Calculated properties

crystal & symmetry & case & functional & averaged surface energy E$_{surf}$ [J/m²] & mean tensile surface stress averaged over in-plane directions [N/m] \\
\hline
Zr$_{5}$Sb$_{3}$(0 0 1) surface & #62 & terminated by 2 Sb over Zr and, on the other side, terminated by Sb over Zr & r2SCAN & 1.46 & 1.3 \\
MgTaCoIr(1 0 0) surface & #216 & terminated by MgTa over CoIr and, on the other side, terminated by CoIr over MgTa & r2SCAN & 2.84 & 2.3 \\
ErZnTl(20-23) surface & #194 & terminated by Zn over Er and Tl and, on the other side, terminated by Zn over Tl & r2SCAN & 1.05 & 0.8 \\
NiCu$_{3}$(0 0 1) surface & #47 & terminated by Cu over Ni and, on the other side, terminated by Cu over Cu and Ni & r2SCAN & 1.93 & 1.5 \\
ScFe$_{4}$Al(1 1 1) surface & #216 & terminated by Sc over 3 Fe and, on the other side, terminated by Fe over Al & r2SCAN & 2.03 & 1.9 \\
cubic Laves phase HfNi$_{2}$(1 1 1) surface & - & terminated by half a layer of Hf over Ni and, on the other side, terminated by half a layer of Hf over 3 Ni & r2SCAN & 2.39 & 3.0 \\
La$_{4}$As$_{3}$(1 0 0) surface & #220 & terminated by half a layer of As over 2 La & r²SCAN+rVV10 & 1.13 & 0.3 \\
Sr$_{3}$CaFe$_{4}$O$_{12}$(1 0 0) surface & #38 & terminated by SrCaO$_{2}$ over O and, on the other side, terminated by O over Fe$_{2}$O$_{3}$ & r2SCAN & 1.14 & 2.5 \\